compound & space group & case & theory & remark & result \\
\hline
anti-ReO3 Cu$_3$N & - & substitutional vanadium impurity at the copper site, substitution level 1/24 & DFT-PBEsol & doubtful: the moment doesn't fit the electron count, so bands are partly filled on this k-mesh & calculated E$_{LUMO}$ − E$_{HOMO}$ 0.000 eV \\
trigonal SnGe$_{14}$Si & #156 & neutral silicon-on-tin antisite defect, supercell size: 64 atoms & optB88-vdW & - & calculated E$_{LUMO}$ − E$_{HOMO}$ 0.026 eV \\
trigonal Ga$_2$Al$_4$P$_3$As$_3$ & #156 & substitutional silicon impurity at the gallium site (site 1 of 2), substitution level 1/8 & DFT (LDA) & - & calculated E$_{LUMO}$ − E$_{HOMO}$ 0.000 eV \\
monoclinic ScInGaN$_3$ & #9 & neutral vacant indium site, supercell size: 36 atoms & hybrid DFT (HSE06) & - & calculated E$_{LUMO}$ − E$_{HOMO}$ 1.439 eV; total spin magnetic moment of the cell 3 Bohr magnetons; largest on-site spin moment 0.681 Bohr magnetons \\
trigonal In$_4$P$_3$As & #156 & neutral indium interstitial, supercell size: 32 atoms & DFT (LDA) & - & calculated E$_{LUMO}$ − E$_{HOMO}$ 0.000 eV \\
trigonal Hf$_3$TiS$_2$Se$_6$ & #156 & substitutional arsenic impurity at the selenium site (site 4 of 6), substitution level 1/18 & DFT (LDA) & - & calculated E$_{LUMO}$ − E$_{HOMO}$ 0.000 eV \\
monoclinic InGa$_2$AsSb$_2$ & #6 & substitutional selenium impurity at the arsenic site (next to 4 Ga), substitution level 1/4 & hybrid DFT (HSE06) & - & calculated E$_{LUMO}$ − E$_{HOMO}$ 0.000 eV \\
In6N2P3As & P3m1 & Ge substituting for P (site 1 of 3), 1 in 9 & hybrid DFT (HSE06) & - & calculated E$_{LUMO}$ − E$_{HOMO}$ 0.000 eV \\
Zn$_2$SiO$_4$-II & - & substitutional palladium impurity at the zinc site, substitution level 1/12 & DFT (LDA) & - & calculated E$_{LUMO}$ − E$_{HOMO}$ 0.392 eV \\
triclinic NaAuI$_4$O$_{12}$ & #1 & substitutional zirconium impurity at the iodine site (site 2 of 4), substitution level 1/8 & r²SCAN+D3(BJ)-ATM & - & calculated E$_{LUMO}$ − E$_{HOMO}$ 0.885 eV \\
In7P2Sb5 & Cm & neutral In-on-Sb antisite (site 4 of 5), 42-atom cell & HISS & doubtful: the moment doesn't fit the electron count, so bands are partly filled on this k-mesh & calculated E$_{LUMO}$ − E$_{HOMO}$ 0.000 eV; total spin magnetic moment of the cell 1 Bohr magnetons; largest on-site spin moment 0.121 Bohr magnetons \\
trigonal Ga$_5$AlP$_2$As$_4$ & #156 & neutral vacant phosphorus site (site 1 of 2), supercell size: 36 atoms & DFT (r2SCAN) & - & calculated E$_{LUMO}$ − E$_{HOMO}$ 0.000 eV \\